Calculated properties

LDA gives Ru3CoNiAl5(110) [P4mm] (d_slab = 8.3 Å) a work function of 5.00 eV.
r2SCAN+D3(BJ)-ATM+SOC gives Y2BiTe(11-20) [R-3m] (d_slab = 6.6 Å) a work function of 3.34 eV.
HSE03 gives Pd6Cu2Ge(10-10) [P-62m] (d_slab = 18.8 Å) a work function of 4.66 eV.
v2-sregTM predicts that the (110) surface of TiWN [I41md] (4.5 Å film) has a work function of 3.86 eV.
LDA gives the (100) surface of TaFeSi [Pnma] (9.2 Å film) (remark: doubtful: the result may owe much to the strain of another method's geometry) a work function of 4.94 eV.
HSE03 gives a (110) film of MnBiO4 (about 8 Å thick (on the ordered crystal's own axes)) (remark: doubtful) a work function of 6.65 eV.
r²SCAN gives TiAlN2(11-20) [R-3m] (d_slab = 7.2 Å) a work function of 3.68 eV.
TASK gives the (101) surface of CoIn2 [I4/mcm] (8.4 Å film) a work function of 4.11 eV.
r²SCAN gives Pd2AsTe(010) [P2_1/c] (d_slab = 9.7 Å) a work function of 5.00 eV.
HSEsol predicts that the (110) surface of IrPtNi3Al5 [P4mm] (6.2 Å film) (remark: doubtful: the k-mesh, or the interpolation on it, may be too coarse) has a work function of 5.00 eV.
PBEsol predicts that HgTl(110) [Pm-3m] (d_slab = 8.0 Å) has a work function of 3.93 eV.
PBEsol gives MnFeAl2(110) [Cmcm] (d_slab = 4.1 Å) a work function of 4.56 eV.
r2SCAN+SOC gives LaRhGa3(100) [I4mm] (d_slab = 4.3 Å) a work function of 3.96 eV.
r2SCAN+rVV10 predicts that Ti7Mn2(110) [C2/m] (d_slab = 11.5 Å) has a work function of 3.64 eV.
vdW-DF2 gives Cu2AlTeSe2(100) [Cmc2_1] (d_slab = 5.9 Å) a work function of 5.59 eV.
r2SCAN+SOC predicts that Mg3Zr2(0001) [R-3m] (d_slab = 12.9 Å) has a work function of 3.94 eV.
PBEsol gives a (100)-cut slab of Ir2CoNi (≈7 Å thick, Co → Pt substitution at the outermost Co sites) a work function of 5.56 eV.
HSE06 gives the (11-20) surface of Ta2C [P-31m] (10.7 Å film) a work function of 3.61 eV.
rev-vdW-DF2 predicts that Sc5As4Se(010) [Immm] (d_slab = 10.8 Å) has a work function of 4.07 eV.
r2SCAN+rVV10 gives Au2Ag6Sb(010) [Immm] (d_slab = 8.7 Å) a work function of 4.19 eV.
PBEsol predicts that SrNiCu2(10-10) [R-3m] (d_slab = 4.7 Å) has a work function of 3.27 eV.
HSE06 gives a sheet of Ge18S18AsSe17 (remark: doubtful) a work function of 3.75 eV.
r²SCAN predicts that Nb2In5(100) [P4/mbm] (d_slab = 5.0 Å) has a work function of 4.48 eV.
HSEsol+SOC gives HfTiSi(100) [P4/nmm] (d_slab = 11.2 Å) a work function of 4.01 eV.